Calculated properties

monoclinic ZrPt2NiGe4 in Pm by RPBE → calculated band-gap energy 0.00 eV
hexagonal ordered CoPdSi0.5Ge0.5 in P-6m2 by DFT (PBE) (remark: not the ground state) → calculated band-gap energy 0.00 eV
ordered WS0.5Se1.5, nanosheet by DFT-LDA → calculated band-gap energy 1.67 eV
PbTiCl3I3, nanosheet, strained +1.6% along both in-plane axes by HSEsol → calculated band-gap energy 2.32 eV